polar orthorhombic (Pca21) HfO2 with Ta on 6.25% of the cation sites and N on 3.12% of the anion sites, stress-free, one quasi-random Hf30Ta2O62N2 cell, uniform polarization reversal with oxygen crossing the cation planes, through Pbcm / DFT-LDA (remark: not checked against measurements) / switching barrier 164.7 meV per formula unit / energy of the reversed state relative to the start, with the dopants left in place 3.7 meV per formula unit / spontaneous polarization (half the charge switched along c) 67.3 μC/cm²
polar orthorhombic (Pca21) ZrO2 with Ca on 3.12% of the cation sites and compensating vacancies on 1.56% of the O sites, (111) film at +1% biaxial strain, one quasi-random Zr31CaO63 cell, uniform polarization reversal with the polar and spacer layers swapping roles / GGA-PBEsol (remark: not checked against measurements) / switching barrier 36.5 meV per formula unit / energy of the reversed state relative to the start, with the dopants left in place 15.0 meV per formula unit / spontaneous polarization (half the charge switched along c) 47.8 μC/cm²
B-doped wurtzite GaN with B on 4.17% of cation sites, uniform switching path through layered-hexagonal, (0001) film, ε_biax = -2%, one quasirandom Ga46B2N48 cell / r²SCAN (remark: not checked against measurements) / switching barrier 604.3 meV per formula unit / energy of the reversed state relative to the start, with the dopants left in place 0.0 meV per formula unit
Ca/Zr co-substituted wurtzite AlN with cation-site fractions of 8.33% Ca and 8.33% Zr, zero stress, single Al40Ca4Zr4N48 SQS, lowest-energy unconstrained switching path found, 48 f.u. reversed / HSE06 on r²SCAN+rVV10 geometries (remark: not checked against measurements) / switching barrier 67.7 meV per formula unit
Zn/Si co-substituted wurtzite AlN with cation-site fractions of 8.33% Zn and 8.33% Si, uniform switching path through layered-hexagonal, (0001) film, ε_biax = +2%, one quasirandom Al40Zn4Si4N48 cell / HSE06 on r²SCAN+rVV10 geometries (remark: not checked against measurements) / switching barrier 314.4 meV per formula unit
polar o-HfO2 with 12.5% of the cations replaced by B and 3.12% of the O sites left vacant as compensation, cell relaxed to zero stress, single Hf28B4O62 SQS, all units switched together via the tetragonal structure / r²SCAN (remark: not checked against measurements; the tetragonal structure is no minimum here, so the path may pass by others) / switching barrier 110.7 meV per formula unit / energy of the reversed state relative to the start, with the dopants left in place 16.1 meV per formula unit / spontaneous polarization (half the charge switched along c) 40.7 μC/cm²
Ca/Zr co-substituted wurtzite Al0.75Sc0.25N with cation-site fractions of 2.08% Ca and 2.08% Zr, zero stress, one Al34Sc12ZrCaN48 SQS supercell, coherent switching path through the planar layered-hexagonal structure / DFT-LDA (remark: not checked against measurements) / switching barrier 77.7 meV per formula unit / energy of the reversed state relative to the start, with the dopants left in place 9.4 meV per formula unit / spontaneous polarization (half the charge switched along c) 113.6 μC/cm²
vacancy-compensated Zn-doped wurtzite AlN (Zn on 6.25% of cation sites, vacancies on 2.08% of N sites), zero stress, one Al45Zn3N47 SQS supercell, coherent switching path through the planar layered-hexagonal structure / r²SCAN (remark: not checked against measurements) / switching barrier 203.2 meV per formula unit / energy of the reversed state relative to the start, with the dopants left in place 2.5 meV per formula unit
Sc-doped wurtzite GaN with Sc on 25% of cation sites, uniform switching path through layered-hexagonal, (0001) film, ε_biax = +2%, one quasirandom Ga36Sc12N48 cell / HSE06 on r²SCAN+rVV10 geometries (remark: not checked against measurements) / switching barrier 293.0 meV per formula unit
polar o-ZrO2 with 6.25% of the cations replaced by Er and 1.56% of the O sites left vacant as compensation, zero external stress, one special quasi-random Zr30Er2O63 cell, domain-wall-free switching with interchange of the spacer and polar layers / DFT-LDA (remark: not checked against measurements) / switching barrier 29.5 meV per formula unit / energy of the reversed state relative to the start, with the dopants left in place 16.5 meV per formula unit / spontaneous polarization (half the charge switched along c) 50.2 μC/cm²
B-doped wurtzite GaN with B on 4.17% of cation sites, zero stress, one Ga46B2N48 SQS supercell, coherent switching path through the planar layered-hexagonal structure / r²SCAN (remark: not checked against measurements) / switching barrier 472.0 meV per formula unit / energy of the reversed state relative to the start, with the dopants left in place 0.0 meV per formula unit
Hf0.5Zr0.5O2 (polar orthorhombic, Pca2_1) co-doped with Ga on 3.12% and Sc on 3.12% of cation sites, with charge-compensating vacancies on 1.56% of the O sublattice, zero stress, single Hf15Zr15GaScO63 SQS, lowest-energy unconstrained switching path found, 32 f.u. reversed / GGA-PBEsol (remark: not checked against measurements) / switching barrier 42.6 meV per formula unit
polar o-ZrO2 with 6.25% of the cations replaced by Sc and 1.56% of the O sites left vacant as compensation, (111) film, +1% biaxial strain, Zr30Sc2O63 SQS cell, homogeneous polarization switching via the tetragonal phase / r²SCAN+rVV10 (remark: not checked against measurements) / switching barrier 28.7 meV per formula unit / energy of the reversed state relative to the start, with the dopants left in place 5.8 meV per formula unit / spontaneous polarization (half the charge switched along c) 47.2 μC/cm² / spontaneous polarization (normal to the film) 27.1 μC/cm²
Zn/Ta co-substituted wurtzite AlN with cation-site fractions of 16.7% Zn and 8.33% Ta, zero stress, one Al36Zn8Ta4N48 SQS supercell, coherent switching path through the planar layered-hexagonal structure / GGA-PBEsol (remark: not checked against measurements) / switching barrier 172.0 meV per formula unit / energy of the reversed state relative to the start, with the dopants left in place 2.0 meV per formula unit / spontaneous polarization (half the charge switched along c) 130.3 μC/cm²
Lu-doped wurtzite Al0.67Sc0.33N with Lu on 2.08% of cation sites, zero stress, one Al31Sc16LuN48 SQS supercell, coherent switching path through the planar layered-hexagonal structure / r²SCAN+rVV10 (remark: not checked against measurements) / switching barrier 80.2 meV per formula unit / energy of the reversed state relative to the start, with the dopants left in place 2.8 meV per formula unit / spontaneous polarization (half the charge switched along c) 108.8 μC/cm²
polar orthorhombic (Pca21) ZrO2 with Ti on 6.25% of the cation sites, stress-free, one quasi-random Zr30Ti2O64 cell, lowest unconstrained path found for polarization reversal in 32 formula units / HSE06 on r²SCAN+rVV10 geometries (remark: not checked against measurements; the saddle is unconfirmed) / switching barrier 24.6 meV per formula unit
polar Pca2₁ orthorhombic HfO2, (001) film, ε_biax = -1%, homogeneous ferroelectric switching, layer-swapping path (polar to spacer, spacer to polar) / DFT-LDA (remark: not checked against measurements) / switching barrier 81.5 meV per formula unit / spontaneous polarization (half the charge switched along c) 59.6 μC/cm²
wurtzite Al0.67Sc0.33N with La on 16.7% of the cation sites, (0001) film at +2% biaxial strain, one quasi-random Al24Sc16La8N48 cell, lowest unconstrained path found for polarization reversal in 48 formula units / r²SCAN+rVV10 (remark: not checked against measurements) / switching barrier 28.0 meV per formula unit
polar orthorhombic (Pca21) ZrO2 with Sc on 6.25% of the cation sites and compensating vacancies on 1.56% of the O sites, stress-free, one quasi-random Zr30Sc2O63 cell, uniform polarization reversal with oxygen crossing the cation planes, through Pbcm / HSE06 on r²SCAN+rVV10 geometries (remark: not checked against measurements) / switching barrier 162.7 meV per formula unit
polar o-HfO2 with 6.25% of the cations replaced by Pb and 3.12% of the O sites left vacant as compensation, cell relaxed to zero stress, single Hf30Pb2O62 SQS, all units switched together via the tetragonal structure / r²SCAN (remark: not checked against measurements; the tetragonal structure is distorted) / switching barrier 88.8 meV per formula unit / energy of the reversed state relative to the start, with the dopants left in place 85.5 meV per formula unit / spontaneous polarization (half the charge switched along c) 40.5 μC/cm²
wurtzite Al0.67Sc0.33N with Ga on 16.7% of the cation sites, (0001) film at +3% biaxial strain, one quasi-random Al24Sc16Ga8N48 cell, uniform polarization reversal through the layered hexagonal structure / GGA-PBEsol (remark: not checked against measurements) / switching barrier 77.5 meV per formula unit / energy of the reversed state relative to the start, with the dopants left in place 2.9 meV per formula unit
polar orthorhombic (Pca21) HfO2 with Sc on 6.25% of the cation sites and Ta on 6.25% of the cation sites, stress-free, one quasi-random Hf28Sc2Ta2O64 cell, uniform polarization reversal through the tetragonal structure / GGA-PBEsol (remark: not checked against measurements) / switching barrier 78.2 meV per formula unit / energy of the reversed state relative to the start, with the dopants left in place -1.0 meV per formula unit / spontaneous polarization (half the charge switched along c) 54.8 μC/cm²
polar o-ZrO2 with 6.25% of the cations replaced by Y and 1.56% of the O sites left vacant as compensation, (111) epitaxial film, biaxial strain of 0%, alloy modelled by one Zr30Y2O63 SQS, spatially uniform switching by oxygen transit through the metal planes, via Pbcm / r²SCAN+rVV10 (remark: not checked against measurements) / switching barrier 134.8 meV per formula unit / energy of the reversed state relative to the start, with the dopants left in place 2.5 meV per formula unit / spontaneous polarization (half the charge switched along c) 66.6 μC/cm² / spontaneous polarization (normal to the film) 38.7 μC/cm²
wurtzite AlN with Zn on 33.3% of the cation sites and V on 16.7% of the cation sites, stress-free, one quasi-random Al24Zn16V8N48 cell, lowest unconstrained path found for polarization reversal in 48 formula units / HSE06 on r²SCAN+rVV10 geometries (remark: not checked against measurements) / switching barrier 41.9 meV per formula unit
Mg-doped wurtzite ZnO with Mg on 75% of cation sites, zero stress, one Mg36Zn12O48 SQS supercell, coherent switching path through the planar layered-hexagonal structure / r²SCAN+rVV10 (remark: not checked against measurements; the path passes a structure below both polar states) / switching barrier 11.7 meV per formula unit
polar orthorhombic (Pca21) Hf0.5Zr0.5O2 with Fe on 18.8% of the cation sites and compensating vacancies on 4.69% of the O sites, stress-free, one quasi-random Hf13Zr13Fe6O61 cell, lowest unconstrained path found for polarization reversal in 32 formula units / DFT-LDA (remark: not checked against measurements; the path passes a structure below both polar states; the saddle is unconfirmed) / switching barrier 24.7 meV per formula unit
Pca2_1 ZrO2:Si with 6.25% Si on the cation sublattice and 1.56% uncompensated O vacancies on the O sublattice, zero stress, single Zr30Si2O63 SQS, lowest-energy unconstrained switching path found, 32 f.u. reversed / r²SCAN+rVV10 (remark: not checked against measurements; the saddle is unconfirmed; a path that begins at a vacancy wasn't tried) / switching barrier 95.8 meV per formula unit
wurtzite-type GaN, (0001) film under 0% biaxial strain, lowest of the unconstrained polarization-reversal paths found, 48 f.u. reversed / GGA-PBEsol (remark: not checked against measurements) / switching barrier 120.1 meV per formula unit
polar o-ZrO2 with 6.25% of the cations replaced by Gd and 1.56% of the O sites left vacant as compensation, (001) film, -2% biaxial strain, Zr30Gd2O63 SQS cell, homogeneous polarization switching via the tetragonal phase / HSE06 on r²SCAN+rVV10 geometries (remark: not checked against measurements) / switching barrier 29.1 meV per formula unit
polar orthorhombic (Pca21) HfO2 with In on 6.25% of the cation sites and Ta on 6.25% of the cation sites, stress-free, one quasi-random Hf28In2Ta2O64 cell, uniform polarization reversal through the tetragonal structure / r²SCAN+rVV10 (remark: not checked against measurements) / switching barrier 81.6 meV per formula unit / energy of the reversed state relative to the start, with the dopants left in place -1.7 meV per formula unit / spontaneous polarization (half the charge switched along c) 53.8 μC/cm²
Ga-doped wurtzite Al0.67Sc0.33N with Ga on 16.7% of cation sites, zero stress, one Al24Sc16Ga8N48 SQS supercell, coherent switching path through the planar layered-hexagonal structure / r²SCAN+rVV10 (remark: not checked against measurements) / switching barrier 120.6 meV per formula unit / energy of the reversed state relative to the start, with the dopants left in place 2.0 meV per formula unit
wurtzite ZnO with Li on 8.33% of the cation sites and In on 8.33% of the cation sites, stress-free, one quasi-random Zn40Li4In4O48 cell, lowest unconstrained path found for polarization reversal in 48 formula units / GGA-PBEsol (remark: not checked against measurements) / switching barrier 46.7 meV per formula unit